Simulation summary

V_Ga near the interface of SiO2 on polar GaN surfaces, interface 2: N-polar GaN(000-1) against SiO2, site 3.9 Å into GaN with 4 N neighbours | hybrid DFT (HSE06) (remark: one site in one model; the defect moves or rebonds away from this site; not converged with the cell's size; an unsure charge correction; this method missed its lab check) | (+3/0) charge transition level above the VBM of amorphous SiO2: 2.24 eV | thermodynamic transition level (+3/0), energy below the conduction band minimum of amorphous SiO2: 5.24 eV
interstitial H near the interface of orthorhombic HfO2(100) on amorphous SiO2, 4.0 Å into the orthorhombic HfO2 from interface 2, bonded to 1 O at charge +1, bonded to 3 Hf at charge -1 | hybrid DFT (HSE06) (remark: one site in one model; a metastable level; the H stays a proton, with its electrons on the stack's own atoms; this method missed its lab check) | (0/-1) charge transition level above the VBM of amorphous SiO2: 3.16 eV | thermodynamic transition level (0/-1), energy below the conduction band minimum of amorphous SiO2: 4.31 eV
O vacancy close to the SiO2/Si0.25Ge0.75(001) interface, with unstrained Si0.25Ge0.75, d = 0.0 Å from interface 1 into a-SiO2, local coordination 2 × Si | hybrid DFT (HSE06) (remark: one site in one model; one charge is only metastable; this method missed its lab check) | (0/-2) charge transition level above the VBM of amorphous SiO2: 6.55 eV | thermodynamic transition level (0/-2), energy below the conduction band minimum of amorphous SiO2: 0.92 eV | trap energy ET − EV for the -1/-2 transition, with respect to the Si0.25Ge0.75 valence band: 1.09 eV | EC − Et (-1/-2, Si0.25Ge0.75): -0.26 eV | (-1/-2) charge transition level above the VBM of amorphous SiO2: 5.45 eV | thermodynamic transition level (-1/-2), energy below the conduction band minimum of amorphous SiO2: 2.03 eV
dangling bond of Ge3≡Ge• type near the Ge(001)/SiO2 interface, 1.0 Å from interface 2 on the Ge side | hybrid DFT (HSE06) (remark: one site in one model; one charge is only metastable; this method failed its lab check on Si and SiC) | (0/-1) charge transition level above the VBM of amorphous SiO2: 3.69 eV | thermodynamic transition level (0/-1), energy below the conduction band minimum of amorphous SiO2: 3.78 eV